{"formula": "Ca2Pt7AlP3", "sg": "I-4m2", "xc": "DFT-r2SCAN", "net magnetic moment [μB/atom]": 0.00}
{"formula": "potassium dicyanamide", "sg": "P2/c, #13", "xc": "HSE06+D3", "net magnetic moment [μB/atom]": 0.00}
{"formula": "Cs2LiGaF6", "sg": "R3m, #160", "xc": "DFT-r2SCAN", "net magnetic moment [μB/atom]": 0.00}
{"formula": "BiCdO2I", "sg": "I4mm, #107", "xc": "rev-vdW-DF2", "net magnetic moment [μB/atom]": 0.00}
{"formula": "Ca3SnS4", "sg": "R3m, #160", "xc": "r²SCAN+rVV10", "net magnetic moment [μB/atom]": 0.00}
{"formula": "Ca2Pd3Au", "sg": "R-3m", "xc": "DFT-r2SCAN", "net magnetic moment [μB/atom]": 0.00}
{"formula": "Na9H4F5", "sg": "P2/m, #10", "xc": "HSE06+D3", "net magnetic moment [μB/atom]": 0.00}
{"formula": "Pb(N3)Br", "sg": "Pnma, #62", "xc": "r²SCAN+rVV10", "net magnetic moment [μB/atom]": 0.00}